cubic ScNi₃ (#221) / PET-OMat-S (machine-learned potential) / bulk elastic modulus 146 GPa
CuPt-ordered AlGaAs₂ / PBE / bulk elastic modulus 64 GPa
GaAl2Bi3 (P3m1), on the lattice of GaAl2Sb3 / PBEsol / bulk elastic modulus 64 GPa
rock-salt KBr (Fm-3m) / PBE+D3(BJ) / bulk elastic modulus 16 GPa [expt.: bulk modulus 14.8 GPa (NaCl structure, 298 K, adiabatic)]
tetragonal KLaZr₂O₆ (#123) / PBEsol+U / bulk elastic modulus 167 GPa
tetragonal CuCd₂GaS₄ (#121) / PBE / bulk elastic modulus 62 GPa
trigonal Cu₂AlGaO₄ (#164) / PBE / bulk elastic modulus 159 GPa
tetragonal Nb₅Sn₃ (#140) / PET-OMAD-S (machine-learned potential) / bulk elastic modulus 157 GPa
tetragonal Ge (germanium) (#96) / PBEsol / bulk elastic modulus 60 GPa [expt.: bulk modulus 76 GPa (Ge-III, st12, pressure derivative fixed at 5, compression)]
rock-salt lead selenide / r2SCAN / bulk elastic modulus 52 GPa [expt.: bulk modulus 54 GPa (cubic, from elastic constants)]
monoclinic Ge₂Sn₄S₃Se₃ (#10) / MACE-MPA-0 (machine-learned potential) / bulk elastic modulus 56 GPa
orthorhombic AuO₂ (gold dioxide) (#63) / rVV10 / bulk elastic modulus 49 GPa
Li2HSCl (Imma) / PBEsol / bulk elastic modulus 14 GPa
orthorhombic NaKH₂S₂ (#49) / PET-OMat-S (machine-learned potential) (remark: doubtful: it relaxed to a cell whose proportions differ from the given one's by over 8%) / bulk elastic modulus 11 GPa
cubic GaAs (gallium arsenide) (#205), in the unit cell of InAs / r2SCAN / bulk elastic modulus 20 GPa [expt.: unstrained GaAs (F-43m): bulk modulus 75.2 GPa (300 K)]
tetragonal CsRbF₂ (#123) / PBE+D3 / bulk elastic modulus 24 GPa
W3Ru2Si10 (C2/m) / PET-OMat-S (machine-learned potential) / bulk elastic modulus 194 GPa
tetragonal TiSF₂ (#123) / r2SCAN / bulk elastic modulus 105 GPa
tetragonal Mn₆ZnInC₂ (#123) / MACE-MPA-0 (machine-learned potential) / bulk elastic modulus 148 GPa
tetragonal Pt₂NCl (#115) / optB88-vdW / bulk elastic modulus 127 GPa
rhombohedral Be₂TiGeO₆ (#146) / MACE-MPA-0 (machine-learned potential) / bulk elastic modulus 73 GPa
orthorhombic MnRu₂NiAl₄ (#65) / SevenNet-l3i5 (machine-learned potential) / bulk elastic modulus 164 GPa
cubic CoPb (#221) / PBEsol / bulk elastic modulus 104 GPa
2H-indium arsenide / LDA / bulk elastic modulus 59 GPa [expt.: InAs (F-43m): bulk modulus 59.1 GPa (300 K)]